DFT results

GGA-PBEsol predicts that ordered RuGe0.5Si0.5 [P21, No. 4] has a mean distance from the Ru site to its 13 nearest neighbours of 2.724 Å. GGA-PBE predicts that Co3RuSiGe [Pm, No. 6] has a mean distance from the Ru site to its 13 nearest neighbours of 2.624 Å.